Computed values

Mg11ScB4N12 [Cm] (dopants close together) was studied in r2SCAN+rVV10 (remark: doubtful), where its defect pairing energy (negative when pairing is favourable) equals -0.232 eV.